DFT results

Q: What does isotropic Eliashberg theory in r2SCAN give for LaCuAl4Si2 (P4/mmm)?
A: The isotropic Eliashberg Tc (r2SCAN) is 1.9 K.

Q: What does PBEsol with the coupling to phonons give for RaAgO2 (P4/mmm)?
A: The γ is 2.50 mJ/(mol K²).